First-principles data

Calculations on a neutral I antisite on the Au site (I_Au) in AuBa2O2I (R-3m) (24-atom supercell) with PBEsol yield a calculated widest band gap in the vicinity of the Fermi level of 2.120 eV and a calculated HOMO-LUMO energy gap ΔE_HL of 2.120 eV. Calculations on Na2ThP2 (P-3m1) with TASK yield a calculated widest band gap in the vicinity of the Fermi level of 2.299 eV and a calculated HOMO-LUMO energy gap ΔE_HL of 2.299 eV.